Task: estimate the r²SCAN result for gadolinium disilicate (Gd₂Si₂O₇) [No. 14].
Answer: vibrational free energy (50 K) 82 meV/atom, vibrational free energy (100 K) 81 meV/atom, vibrational free energy (200 K) 73 meV/atom, vibrational free energy (298 K) 58 meV/atom, vibrational free energy (600 K) -21 meV/atom and vibrational free energy (1000 K) -177 meV/atom

Task: estimate the r²SCAN result for defect chalcopyrite Al₂HgS₄.
Answer: vibrational free energy (50 K) 45 meV/atom, vibrational free energy (100 K) 42 meV/atom, vibrational free energy (200 K) 26 meV/atom, vibrational free energy (298 K) 0.0 meV/atom, vibrational free energy (600 K) -117 meV/atom and vibrational free energy (1000 K) -330 meV/atom

Q: What does r²SCAN+rVV10 give for (UO2)2(C2O4)(OH)2·2H2O [P-1]?
A: The vibrational free energy (50 K) is 146 meV/atom, the vibrational free energy (100 K) is 145 meV/atom, the vibrational free energy (200 K) is 136 meV/atom, the vibrational free energy (298 K) is 122 meV/atom, the vibrational free energy (600 K) is 50 meV/atom and the vibrational free energy (1000 K) is -90 meV/atom.

Q: What does r²SCAN give for Sr3CaPtO6 [R-3c]?
A: The vibrational free energy (50 K) is 55 meV/atom, the vibrational free energy (100 K) is 53 meV/atom, the vibrational free energy (200 K) is 42 meV/atom, the vibrational free energy (298 K) is 22 meV/atom, the vibrational free energy (600 K) is -75 meV/atom and the vibrational free energy (1000 K) is -262 meV/atom.

Q: What does r²SCAN+rVV10 give for Cs₃O₃Sb [No. 198]?
A: The vibrational free energy (50 K) is 34 meV/atom, the vibrational free energy (100 K) is 28 meV/atom, the vibrational free energy (200 K) is 2 meV/atom, the vibrational free energy (298 K) is -33 meV/atom, the vibrational free energy (600 K) is -183 meV/atom and the vibrational free energy (1000 K) is -440 meV/atom.

Q: What does r²SCAN+rVV10 give for hexagonal cadmium(II) telluride?
A: The vibrational free energy (50 K) is 16 meV/atom, the vibrational free energy (100 K) is 8 meV/atom, the vibrational free energy (200 K) is -25 meV/atom, the vibrational free energy (298 K) is -69 meV/atom, the vibrational free energy (600 K) is -248 meV/atom and the vibrational free energy (1000 K) is -546 meV/atom.

Task: estimate the r²SCAN+rVV10 result for BiMg₃Sb [No. 11].
Answer: vibrational free energy (50 K) 28 meV/atom, vibrational free energy (100 K) 22 meV/atom, vibrational free energy (200 K) -1 meV/atom, vibrational free energy (298 K) -35 meV/atom, vibrational free energy (600 K) -182 meV/atom and vibrational free energy (1000 K) -437 meV/atom

Q: What does r²SCAN give for FeGe₃Pr [No. 107]?
A: The vibrational free energy (50 K) is 28 meV/atom, the vibrational free energy (100 K) is 24 meV/atom, the vibrational free energy (200 K) is 3 meV/atom, the vibrational free energy (298 K) is -29 meV/atom, the vibrational free energy (600 K) is -169 meV/atom and the vibrational free energy (1000 K) is -415 meV/atom.